DFT results

clean Si(001)-2x1 with its in-plane lattice constant changed by +3.0%, reaction AsH3(g) → AsH2* + H* (dissociative adsorption) at the two atoms of one dimer (bare Si and bare Si), 2.51 nm² supercell / rev-vdW-DF2//r2SCAN+rVV10 (remark: not checked against measurements) / E_ads before reaction (negative = bound) -0.85 eV / energy of reaction, from isolated reactants to product -2.35 eV
(0001)-oriented β-Si3N4 covered by NH2 and NH species at respective areal densities of 6.0 and 6.0 per nm², etch step (*N)2(*NH)SiF + H2O(g) → (*N)2SiF(OH)···*NH2 (H2O adding across the Si-N back bond (to *NH); biaxially strained by +4%), cell area 1.62 nm² / RPBE//r2SCAN+rVV10 (remark: not checked against measurements) / adsorption energy E_ads before reaction (negative = exothermic) -0.15 eV / ΔE_rxn from isolated reactants to product 1.08 eV
SiO2(101) (α-cristobalite) with 4.9 F nm⁻², ligand transfer F* + In(CH3)3 → CH3* + InF(CH3)2, which hands CH3 to a top Si atom (originally bonded to 3 O and 1 F), 1.63 nm² supercell / HSE06-D3(BJ)//r2SCAN+rVV10 (remark: not checked against measurements) / E_ads before reaction (negative = bound) -0.49 eV / overall reaction energy, separated reactants to separated products 0.05 eV / ΔE from separated reactants to adsorbed products, prior to desorption -0.69 eV / desorption energy of the gaseous reaction product 0.74 eV
otherwise H-terminated Si(001)-(2×1) with rebonded SB steps, reaction Ge2H6(g) → GeH3* + GeH3* (dissociative adsorption) at two neighbouring rebonded atoms at a step's foot (bare Ge and bare Ge), 4.73 nm² supercell / r2SCAN+rVV10 (remark: not checked against measurements) / E_ads before reaction (negative = bound) -0.51 eV / energy of reaction, from isolated reactants to product -2.36 eV